amorphous SiO2 film surface with an areal OH density of 4.1/nm², reaction [C4H9O3P]H* + HfI4 → [C4H9O3P]HfI3* + HI at a full inhibitor layer of butylphosphonic acid (bound by BuPO3H2 + OH* → PC4H10O3* + H2O; 3.4 per nm²), less one molecule per cell,, 1.45 nm² cell
functional: HSE06-D3(BJ)//r2SCAN+rVV10
remark: not checked against measurements; from a constrained structure, not a true saddle; one patch of a glass that a learned potential made; the products lie above the transition state; the slab has a lower form
TS energy relative to separated reactants: -1.93 eV

amorphous Si3N4 with 4.3 NH2 and 4.3 NH per nm², reaction [CH3O3S]* + Mo(CO)6 → [CH3O3S]Mo(CO)5* + CO at a full inhibitor layer of methanesulfonic acid (bound by MeSO3H + NH2* → CH3SO3* + NH3; 3.4 per nm²), less one molecule per cell,, 1.16 nm² cell
functional: ωB97M-V//r2SCAN+rVV10
remark: not checked against measurements; its edge-sharing tetrahedra may be unusually reactive; one patch of a glass that a learned potential made; the slab has a lower form
TS energy relative to separated reactants: 0.80 eV
ΔE‡ (from the adsorbed state): 1.56 eV
reaction energy with the products still adsorbed, referenced to the separated reactants: 0.48 eV
reaction energy between isolated reactants and isolated products: 0.49 eV

amorphous HfO2 film surface with an areal OH density of 6.7/nm², reaction Ru(EtCp)2 → Ru(EtCp)* + EtCp* (Ru(EtCp)2 = bis(ethylcyclopentadienyl)ruthenium), 1.19 nm² cell
functional: rev-vdW-DF2//r2SCAN+rVV10
remark: r2SCAN+rVV10 missed its lab check on barriers; one patch of a glass that a learned potential made; the saddle may be that of another motion
TS energy relative to separated reactants: 2.15 eV

clean (0001) surface of ruthenium, reaction Hf(NMe2)4 → Hf(NMe2)3* + NMe2* (Hf(NMe2)4 = tetrakis(dimethylamido)hafnium) at a full inhibitor layer of butanethiol (bound by BuSH → C4H9S* + ½ H2; 5.7 per nm²), 1.57 nm² cell
functional: optB88-vdW//r2SCAN+rVV10
remark: not checked against measurements; a surface atom is drawn up, over an unknown barrier; from a constrained structure, not a true saddle
TS energy relative to separated reactants: 6.30 eV
ΔE‡ (from the adsorbed state): 7.06 eV
shift of the transition-state energy by the inhibitor, inhibited less uninhibited surface, each at its best site: 8.86 eV

amorphous Al2O3 film surface with an areal OH density of 7.2/nm², reaction O-H* + MoO2Cl2 → O-MoO2Cl* + HCl at a full inhibitor layer of acetylacetone (enol) (bound by Hacac + OH* → C5H7O2* + H2O; 3.6 per nm²), 1.11 nm² cell
functional: rev-vdW-DF2//r2SCAN+rVV10
remark: not checked against measurements; one patch of a glass that a learned potential made; the slab has a lower form
TS energy relative to separated reactants: 0.96 eV
ΔE‡ (from the adsorbed state): 1.30 eV
reaction energy with the products still adsorbed, referenced to the separated reactants: 0.72 eV
reaction energy between isolated reactants and isolated products: 1.01 eV

clean (110) surface of tungsten, reaction [C4H7O]* + MoOCl4 → Cl* + [C4H7O]MoOCl3* at a full inhibitor layer of butanal (bound by butanal → C4H7O* + ½ H2; 4.0 per nm²), 1.48 nm² cell
functional: r2SCAN+rVV10
remark: not checked against measurements; the top may be a constrained point on the way into the layer
TS energy relative to separated reactants: -1.30 eV

bare TiN(100), reaction [C5H7O2]* + Mo(C6H6)2 → [C5H7O2]Mo(C6H6)* + C6H6 at a full inhibitor layer of acetylacetone (enol) (bound by Hacac → C5H7O2* + ½ H2; 3.4 per nm²), less one molecule per cell,, 1.78 nm² cell
functional: rev-vdW-DF2//r2SCAN+rVV10
remark: not checked against measurements; a structure isn't fully relaxed; the top may be a constrained point on the way into the layer
TS energy relative to separated reactants: 1.36 eV